When trigonal LiInPb2O6 (space group P-31m) is calculated with MACE-MPA-0 (machine-learned potential), the stiffness matrix element C44 is 42.99 GPa, the Poisson's ratio νH in the Hill approximation is 0.306, the longitudinal sound velocity vl (polycrystalline) is 4.906 km s⁻¹, the polycrystalline transverse sound velocity is 2.595 km s⁻¹ and the θD from elastic constants is 362.5 K. When tetragonal Sc5RhPd4 (space group P4/mmm) is calculated with MACE-MPA-0 (machine-learned potential), the stiffness matrix element C44 is 43.05 GPa, the Poisson's ratio νH in the Hill approximation is 0.346, the longitudinal sound velocity vl (polycrystalline) is 4.704 km s⁻¹, the polycrystalline transverse sound velocity is 2.281 km s⁻¹ and the θD from elastic constants is 291.8 K. We ran PBEsol on Ni7Hg (space group Fm-3m) and found that its stiffness matrix element C44 is 121.4 GPa, its largest atomic spin magnetic moment is 0.545 Bohr magnetons, its Poisson's ratio νH in the Hill approximation is 0.317, its longitudinal sound velocity vl (polycrystalline) is 5.387 km s⁻¹, its polycrystalline transverse sound velocity is 2.791 km s⁻¹ and its θD from elastic constants is 411.4 K. When trigonal CaZrWO6 (space group P312) is calculated with PBEsol, the stiffness matrix element C44 is 42.54 GPa, the Poisson's ratio νH in the Hill approximation is 0.297, the longitudinal sound velocity vl (polycrystalline) is 5.535 km s⁻¹, the polycrystalline transverse sound velocity is 2.974 km s⁻¹ and the θD from elastic constants is 416.5 K.